Task: estimate the DFT (PBEsol) result for spinel CdAl₂O₄ (-0.8% uniaxial strain along [001]) (remark: doubtful).
Answer: directionally averaged hole effective mass (harmonic mean) 0.721 m_e

Q: What does DFT (PBEsol) give for tetragonal AgCd₂OH₃ [P4/mmm]?
A: The density ρ is 6.401 g/cm^3, the mean NN distance is 2.249 Å, the cell parameter a is 4.498 Å, the c is 4.510 Å and the ⟨d⟩ from the Cd site to its 4 NNs is 2.249 Å.

Q: What does DFT (r2SCAN) give for wurtzite GaSb [P6₃mc] (-1.5% uniaxial strain along [11-20], other dimensions held)?
A: The strain-induced change in total energy is 2.484 meV/atom and the longitudinal stress in uniaxial tension (+) or compression (−) is -1.613 GPa.

Q: What does LAK give for a sheet of InGaTe2?
A: The calculated E_gap is 1.86 eV.